Computed values

compound; symmetry; theory; formation energy from the elements [eV atom⁻¹]
calcium tin lead selenide (Ca3SnPb2Se6); C2/m; PET-MAD-S 1.6 (machine-learned potential); -1.44